compound  symmetry  system  method  remark  result
monoclinic CsAuPSe2S  C2/m, #12  -  r2SCAN+rVV10  -  quadrupole coupling size (Au) 650 MHz; highest NQR line (Au) 325 MHz
CoRh4Ga3  Pmmm  -  r²SCAN  -  mean Bader charge (Co) 0.47 e; mean Bader charge (Rh) -0.62 e; mean Bader charge (Ga) 0.67 e
hexagonal Sc6MnAl2  P-62m, #189  -  r²SCAN  -  Curie Weiss temperature 522 K
cubic silver(100) on an orthorhombic platinum digermanide (101) substrate  -  -  r2SCAN+rVV10  the work of separation and contact potential missed their lab checks  contact potential -0.22 eV
alpha-CdSO4  -  at 300 K  r²SCAN  -  lattice thermal conductivity (a) 1.7 W/(m K); lattice thermal conductivity (b) 1.6 W/(m K); lattice thermal conductivity (c) 1.6 W/(m K)
Sr2Cu  Pnma  -  r2SCAN+rVV10  -  states at Fermi level 0.56 per eV per atom; unenhanced Sommerfeld coefficient 3.99 mJ/(mol K²)
monoclinic Tl3Mg2NpSe6  C2/m, #12  -  r2SCAN+rVV10  -  mean Bader charge (Tl) 0.56 e; mean Bader charge (Mg) 1.68 e; mean Bader charge (Np) 1.87 e; mean Bader charge (Se) -1.15 e
hexagonal tungsten mononitride (10-10)/orthorhombic palladium diselenide (001)  -  -  r2SCAN+rVV10 with HSE06 band edges  this method failed a lab check: a barrier's change between two metals on one substrate  electron barrier 0.18 eV
CsAuSe  Cmcm  197Au Mössbauer spectrum  r2SCAN+rVV10  -  quadrupole splitting (Au) -5.31 mm/s; field gradient Vzz (Au) -49.9 ×10²¹ V/m²; field gradient's asymmetry (Au) 0.13
Fe2PdO  Cm  -  r²SCAN  -  nearest neighbours (Fe–O) 1.90 Å; nearest neighbours (Fe–Pd) 2.53 Å
Ba2IrPtGe  P4/nmm  -  r²SCAN  -  field gradient Vzz (Ir) 1.09 ×10²¹ V/m²; field gradient's asymmetry (Ir) 0.00; quadrupole coupling size (Ir) 21.4 MHz; highest NQR line (Ir) 10.7 MHz; field gradient Vzz (Pt) 7.02 ×10²¹ V/m²; field gradient's asymmetry (Pt) 0.00
monoclinic V2FePt8  C2/m, #12  -  r²SCAN  -  field gradient's asymmetry (V) 0.23